Simulation summary

Calculations on HfZrFe2Al2 [P-62m, hexagonal] with DFT (PBEsol) yield a formation energy of -0.41 eV/atom.

Calculations on MgCu4O5 [R3m] with MACE-MPA-0 (machine-learned potential) yield a lowest optical phonon at the zone centre (negative if imaginary) of 36.16 cm⁻¹.

Calculations on Na2CO3 [C2/m] (+1.5% biaxial strain in the (001) plane, other dimensions held) with r2SCAN meta-GGA (remark: doubtful) yield a hole mass (harmonic mean over directions) of 3.209 m_e.

With DFT (PBEsol), we obtain for AgCu3Co2Bi2 [R3m, rhombohedral] a density of states within about 0.2 eV of the Fermi level of 0.853 states/eV per atom, a spin polarisation near the Fermi level of -31.78 % and a largest spin moment on one atom of 0.819 μB.

With HSE06 hybrid DFT, we obtain for Nb2TiVO8 [Cm, monoclinic] (under biaxial strain of -2.4% in the (001) plane) a largest spin moment on one atom of 1.388 μB.

With LDA (VWN), we obtain for manganous bromide [C2/m, monoclinic] (+1.5% shear deformation between [010] and [001]) a magnetic moment of 0.00 μB/atom.

With LDA+U, we obtain for Li2FeO3 [Cmc21] (+2% biaxial strain in the (100) plane, other dimensions held) a theoretical smallest direct gap of 0.890 eV.

Calculations on K2Na2GeSe4 [Fddd, orthorhombic] with DFT (PBE) yield a theoretical band gap of 1.45 eV.

With RPBE, we obtain for vacancy-ordered double perovskite caesium hexachloroplumbate(IV) (uniaxial strain ∥ [111]: +2.25%) an energy relative to the unstrained cell of 0.907 meV/atom and a uniaxial stress, positive in tension of 0.355 GPa.

With r2SCAN meta-GGA, we obtain for ordered Mg0.5Zn0.5O [P-4m2, tetragonal] (+1.5% shear deformation between [100] and [001]) a theoretical band gap of 2.40 eV. Experimentally, Mg0.5Zn0.5O (alloy) has a band gap of 4.5 eV (film).

Calculations on AgInAsCl [P3m1] (-1% biaxial strain in the (0001) plane) with r2SCAN meta-GGA yield an energy relative to the unstrained cell of 1.472 meV/atom and a mean in-plane stress, positive in tension of -0.843 GPa.

Calculations on In2AlP2As [P3m1, trigonal] with DFT (PBE) yield a transverse speed of sound in a polycrystal of 2.786 km/s and an elastic Debye temperature of 313.9 K.

With HSE06@PBE, we obtain for a 2D sheet of MoSSe a theoretical smallest direct gap of 2.114 eV.

Calculations on CdV2O6 [Fm-3m] (at 5 GPa) with DFT (PBEsol) (remark: doubtful: the gap is so narrow that the bands may be crossed or inverted) yield a theoretical smallest direct gap of 0.054 eV.

Calculations on zirconium(IV) selenide [P-3m1, trigonal] (uniaxial strain ∥ [1-100]: -2%) with GFN1-xTB (tight binding) (remark: doubtful: it relaxed to a cell whose proportions differ from the given one's by over 8%) yield a lowest optical phonon at the zone centre (negative if imaginary) of 127.6 cm⁻¹.

With DFT (PBEsol), we obtain for ScInGa2O6 [R3] an electron effective mass of 0.30 m_e.

Calculations on Heusler Co2MnSb [Fm-3m] with r2SCAN meta-GGA yield a bulk modulus of 181 GPa.

With DFT (PBE), we obtain for GeSiO4 [P2] a theoretical smallest direct gap of 4.180 eV.

With DFT (PBE), we obtain for Cd2In3GaO8 [R-3m, rhombohedral] a volume of 13.7 Å³/atom.

Calculations on Hf2NbO6 [P-3m1, trigonal] with DFT (PBEsol) yield a density of states within about 0.2 eV of the Fermi level of 0.689 states/eV per atom.

Calculations on MgTiB4 [Pmmm, orthorhombic] with SevenNet-0 (machine-learned potential) yield a bulk modulus of 202 GPa.

Calculations on CdHgSSe [P3m1] with DFT (PBE) yield a lowest optical phonon at the zone centre (negative if imaginary) of 26.60 cm⁻¹.

With DFT (PBEsol), we obtain for CdSnSi2O7 [C2] (-0.75% biaxial strain in the (001) plane) an electron effective mass of 0.36 m_e.

Calculations on Ti2NbVO8 [Cm, monoclinic] (under biaxial strain of -1% in the (001) plane) with DFT (PBEsol) yield a longest distance from Ti to its first shell of neighbours of 2.164 Å and a strain normal to the (001) plane of 0.832 %.

With PET-OMat-S (machine-learned potential), we obtain for Sr3PBi [P-6m2, hexagonal] a bulk modulus of 25 GPa.

With DFT (PBE), we obtain for LaSnAlTiO6 [F-43m, cubic] (uniaxial strain ∥ [111]: +1%) a lattice constant a of 7.766 Å and a density of 6.076 g/cm³.

With PET-OMat-S (machine-learned potential), we obtain for ordered CdS0.5Se0.5 [P4/mmm, tetragonal] a formation energy of -0.48 eV/atom.

With HSE06@PBE, we obtain for ordered Mg0.2Zn0.8O [Imm2, orthorhombic] (uniaxial strain ∥ [010]: +2.4%) a theoretical band gap of 2.86 eV. In experiments on Mg0.2Zn0.8O (alloy, wurtzite, P63mc), the optical gap is 3.75 eV (film, 300 K, nominal composition, Mg fraction 0.1725 by EDX, Tauc plot of absorption).

With DFT (PBE), we obtain for PdNi7Ge4Si4 [Pm, monoclinic] a shortest distance from Si to its first shell of neighbours of 2.297 Å and a longest distance from Si to its first shell of neighbours of 2.674 Å.

Calculations on BaSrZrTiO6 [Pmm2, orthorhombic] (uniaxial strain ∥ [001]: +0.75%) with vdW-DF-C09 yield an electron effective mass of 0.59 m_e.

Calculations on HgZnSe2 [P3m1] (P3m1 order with 12% unlike pairs) with PET-OMAD-S+D3(BJ) (machine-learned potential) yield a volume of 24.6 Å³/atom.

With PET-OMat-S (machine-learned potential), we obtain for OsPt2 [Immm, orthorhombic] a bulk modulus of 283 GPa.